Computed values

| Formula | Theory | Remark | E_seg relative to the most stable bulk Al site (negative = bound) [eV] |
|---|---|---|---|
| grain boundary diffusion of Cu along the Σ5 (310)[001] symmetric tilt grain boundary in fcc Al | DFT (PBEsol) | the same calculation in r2SCAN missed its lab check | -0.49 |